chalcopyrite-type BeSiP₂; DFT (r2SCAN); electron-phonon coupling strength calculated with r2SCAN at a hole concentration of 0.1 per atom 0.48; r2SCAN logarithmically averaged phonon energy ħω_log at a doping of 0.1 holes per atom 34.2 meV; r2SCAN superconducting transition temperature from anisotropic theory with 0.1 holes per atom 3.5 K; superconducting Tc at 0.1 holes/atom (r2SCAN) 3.5 K